Calculated properties

FeSi-type RuSi (space group P213), at 600 K by r2SCAN → lattice thermal conductivity 7.6 W/m-K, phonon thermal conductivity of the isotopically pure crystal 7.7 W/m-K, lattice thermal conductivity of a polycrystal with 100 nm grains 5.4 W/m-K, phonon thermal diffusivity 2.5 mm²/s, CV 3.06 MJ/(m³ K), heat-capacity-weighted mean anharmonic linewidth relative to frequency (%) 1.5
SrNiCoF6 (space group P-31c), at 300 K by r2SCAN+U → a-axis phonon thermal conductivity κph 4.0 W/m-K, κL,b 4.0 W/m-K, LTC along the c-axis 3.3 W/m-K
LaCrO3 (space group R-3c), at 600 K by r2SCAN+U → lattice thermal conductivity 2.0 W/m-K, phonon thermal conductivity of the isotopically pure crystal 2.0 W/m-K, lattice thermal conductivity of a polycrystal with 100 nm grains 2.0 W/m-K, phonon thermal diffusivity 0.62 mm²/s, CV 3.29 MJ/(m³ K), heat-capacity-weighted mean anharmonic linewidth relative to frequency (%) 6.1
PdPtF₆ (space group P2₁/c, No. 14), T = 300 K by r2SCAN → a-axis phonon thermal conductivity κph 6.9 W/m-K, κL,b 7.9 W/m-K, LTC along the c-axis 7.1 W/m-K
Mg2InCr3S8 (space group R-3m), at 600 K by r2SCAN → lattice thermal conductivity 5.6 W/m-K, phonon thermal conductivity of the isotopically pure crystal 5.6 W/m-K, lattice thermal conductivity of a polycrystal with 100 nm grains 3.4 W/m-K, phonon thermal diffusivity 2.7 mm²/s, CV 2.03 MJ/(m³ K), heat-capacity-weighted mean anharmonic linewidth relative to frequency (%) 1.6
ZnFe₂F₆ (space group P4₂/mnm, No. 136), T = 300 K by r2SCAN+U → a-axis phonon thermal conductivity κph 6.5 W/m-K, κL,b 6.5 W/m-K, LTC along the c-axis 7.9 W/m-K
β1-K₂ThF₆, T = 300 K by r2SCAN → a-axis phonon thermal conductivity κph 1.2 W/m-K, κL,b 1.2 W/m-K, LTC along the c-axis 2.7 W/m-K
SiTe₂ (space group I4̄2d, No. 122), T = 600 K by r2SCAN+rVV10 → a-axis phonon thermal conductivity κph 1.4 W/m-K, κL,b 1.4 W/m-K, LTC along the c-axis 1.7 W/m-K
Sr2LaSbO6 (space group P21/c), at 300 K by r2SCAN → lattice thermal conductivity 2.3 W/m-K, phonon thermal conductivity of the isotopically pure crystal 2.3 W/m-K, lattice thermal conductivity of a polycrystal with 100 nm grains 1.8 W/m-K, phonon thermal diffusivity 1.0 mm²/s, CV 2.26 MJ/(m³ K), heat-capacity-weighted mean anharmonic linewidth relative to frequency (%) 3.3
CoAs2O4 (space group P42/m), at 300 K by r2SCAN+U → a-axis phonon thermal conductivity κph 4.2 W/m-K, κL,b 4.2 W/m-K, LTC along the c-axis 7.8 W/m-K
ordered BeSn₀.₅Si₀.₅As₂ (space group I4̄, No. 82), T = 300 K by r2SCAN → a-axis phonon thermal conductivity κph 37 W/m-K, κL,b 37 W/m-K, LTC along the c-axis 30 W/m-K
NiPt₂Se₆ (space group C2/m, No. 12), T = 300 K by r2SCAN+rVV10 → lattice thermal conductivity 27 W/m-K, phonon thermal conductivity of the isotopically pure crystal 28 W/m-K, lattice thermal conductivity of a polycrystal with 100 nm grains 11 W/m-K, phonon thermal diffusivity 15 mm²/s, CV 1.80 MJ/(m³ K), heat-capacity-weighted mean anharmonic linewidth relative to frequency (%) 0.47
SeS (space group P1, No. 1), T = 300 K by r2SCAN+rVV10 → lattice thermal conductivity 1.1 W/m-K, phonon thermal conductivity of the isotopically pure crystal 1.1 W/m-K, lattice thermal conductivity of a polycrystal with 100 nm grains 0.94 W/m-K, phonon thermal diffusivity 0.77 mm²/s, CV 1.48 MJ/(m³ K), heat-capacity-weighted mean anharmonic linewidth relative to frequency (%) 4.7
BaNd₂CoS₅ (space group I4/mcm, No. 140), T = 600 K by r2SCAN → lattice thermal conductivity 0.87 W/m-K, phonon thermal conductivity of the isotopically pure crystal 0.87 W/m-K, lattice thermal conductivity of a polycrystal with 100 nm grains 0.77 W/m-K, phonon thermal diffusivity 0.50 mm²/s, CV 1.74 MJ/(m³ K), heat-capacity-weighted mean anharmonic linewidth relative to frequency (%) 7.3
Ba₃Si₂B₆O₁₆ (space group P1̄, No. 2), T = 600 K by r2SCAN → a-axis phonon thermal conductivity κph 2.6 W/m-K, κL,b 1.2 W/m-K, LTC along the c-axis 2.6 W/m-K
Ag2BeSnS4 (space group I-42m), at 300 K by r2SCAN → a-axis phonon thermal conductivity κph 1.3 W/m-K, κL,b 1.3 W/m-K, LTC along the c-axis 0.76 W/m-K
BaCu₂CoSe₄ (space group Ama2, No. 40), T = 300 K by r2SCAN (remark: metallic, and in good metals electrons carry most of the heat; the lattice part leaves out scattering by electrons, so may be too high) → a-axis phonon thermal conductivity κph 1.4 W/m-K, κL,b 1.3 W/m-K, LTC along the c-axis 1.4 W/m-K
wurtzite BeTe (space group P63mc), at 300 K by r2SCAN → a-axis phonon thermal conductivity κph 61 W/m-K, κL,b 61 W/m-K, LTC along the c-axis 58 W/m-K
La₂YSbO₇ (space group Imma, No. 74), T = 300 K by r2SCAN → lattice thermal conductivity 2.6 W/m-K, phonon thermal conductivity of the isotopically pure crystal 2.6 W/m-K, lattice thermal conductivity of a polycrystal with 100 nm grains 1.9 W/m-K, phonon thermal diffusivity 1.1 mm²/s, CV 2.28 MJ/(m³ K), heat-capacity-weighted mean anharmonic linewidth relative to frequency (%) 3.9
K₂Ti₄O₉ (space group C2/m, No. 12), T = 300 K by r2SCAN → a-axis phonon thermal conductivity κph 1.2 W/m-K, κL,b 4.2 W/m-K, LTC along the c-axis 2.2 W/m-K
CuSO4 (space group C2/c), at 600 K by r2SCAN → a-axis phonon thermal conductivity κph 3.6 W/m-K, κL,b 1.2 W/m-K, LTC along the c-axis 2.6 W/m-K
Na₂Cu₃Ge₄O₁₂ (space group P1̄, No. 2), T = 300 K by r2SCAN → lattice thermal conductivity 3.1 W/m-K, phonon thermal conductivity of the isotopically pure crystal 3.1 W/m-K, lattice thermal conductivity of a polycrystal with 100 nm grains 2.5 W/m-K, phonon thermal diffusivity 1.2 mm²/s, CV 2.55 MJ/(m³ K), heat-capacity-weighted mean anharmonic linewidth relative to frequency (%) 2.9
BeS (space group P4₂/mnm, No. 136), T = 600 K by r2SCAN → a-axis phonon thermal conductivity κph 22 W/m-K, κL,b 22 W/m-K, LTC along the c-axis 38 W/m-K
LiGdCl4 (space group I41/a), at 300 K by r2SCAN → lattice thermal conductivity 1.5 W/m-K, phonon thermal conductivity of the isotopically pure crystal 1.5 W/m-K, lattice thermal conductivity of a polycrystal with 100 nm grains 1.2 W/m-K, phonon thermal diffusivity 0.90 mm²/s, CV 1.68 MJ/(m³ K), heat-capacity-weighted mean anharmonic linewidth relative to frequency (%) 4.4
Y₃MnAlS₇ (space group P6₃, No. 173), T = 300 K by r2SCAN → lattice thermal conductivity 1.9 W/m-K, phonon thermal conductivity of the isotopically pure crystal 1.9 W/m-K, lattice thermal conductivity of a polycrystal with 100 nm grains 1.4 W/m-K, phonon thermal diffusivity 1.0 mm²/s, CV 1.80 MJ/(m³ K), heat-capacity-weighted mean anharmonic linewidth relative to frequency (%) 2.4
ZnFeAlO₄ (space group Imma, No. 74), T = 600 K by r2SCAN+U → a-axis phonon thermal conductivity κph 9.7 W/m-K, κL,b 9.8 W/m-K, LTC along the c-axis 9.4 W/m-K
Ba₂MgS₃ (space group Pnma, No. 62), T = 300 K by r2SCAN+rVV10 → a-axis phonon thermal conductivity κph 2.2 W/m-K, κL,b 3.3 W/m-K, LTC along the c-axis 1.8 W/m-K
Co₂P₂O₇ (space group P2₁/c, No. 14), T = 300 K by r2SCAN+U → a-axis phonon thermal conductivity κph 1.7 W/m-K, κL,b 1.9 W/m-K, LTC along the c-axis 1.4 W/m-K
La₂OSe₂ (space group P2₁/c, No. 14), T = 300 K by r2SCAN → a-axis phonon thermal conductivity κph 2.0 W/m-K, κL,b 2.5 W/m-K, LTC along the c-axis 2.4 W/m-K
boron subarsenide (B₆As), T = 600 K by r2SCAN → lattice thermal conductivity 47 W/m-K, phonon thermal conductivity of the isotopically pure crystal 49 W/m-K, lattice thermal conductivity of a polycrystal with 100 nm grains 20 W/m-K, phonon thermal diffusivity 13 mm²/s, CV 3.62 MJ/(m³ K), heat-capacity-weighted mean anharmonic linewidth relative to frequency (%) 0.55
ordered MoTe₁.₅Se₀.₅ (space group P6̄m2, No. 187), T = 600 K by r2SCAN+rVV10 → lattice thermal conductivity 9.9 W/m-K, phonon thermal conductivity of the isotopically pure crystal 10 W/m-K, lattice thermal conductivity of a polycrystal with 100 nm grains 6.1 W/m-K, phonon thermal diffusivity 5.9 mm²/s, CV 1.68 MJ/(m³ K), heat-capacity-weighted mean anharmonic linewidth relative to frequency (%) 0.86
La₂YScO₆ (space group P2₁/c, No. 14), T = 300 K by r2SCAN → a-axis phonon thermal conductivity κph 2.7 W/m-K, κL,b 2.6 W/m-K, LTC along the c-axis 2.8 W/m-K